ZrCu4ZnAl2 [R-3m] was studied in r²SCAN, where its L* (CIELAB colour) equals 78, its color coordinate a* equals -2, its b* equals 3 and its C* value in CIELAB color space equals 4. La8NiRh2C [P2/m] was studied in r²SCAN, where its average QTAIM atomic volume of La equals 31.4 Å³, its average QTAIM atomic volume of Ni equals 31.5 Å³, its average QTAIM atomic volume of Rh equals 34.0 Å³ and its average QTAIM atomic volume of C equals 19.6 Å³.